Computed values

Q: What does PBEsol give for orthorhombic BePbS2 (Pmc2_1)?
A: The volume is 22.4 Å³/atom.